First-principles data

[DFT (PBEsol)] CaMg2Pb in P4/mmm (remark: without LO-TO splitting): highest zone-center phonon = 206 cm-1
[WC] Hg3SeTe2 in P-3m1, at 1 GPa: calculated band gap = 0.00 eV
[DFT (PBEsol)] TiSe in P63/mmc: density of states within about 0.2 eV of the Fermi level = 0.570 states/eV per atom
[DFT (PBE)] Pt3Cd3Ga2 in Pmm2, on the lattice of Pt3Zn3Ga2: density of states within about 0.2 eV of the Fermi level = 0.428 states/eV per atom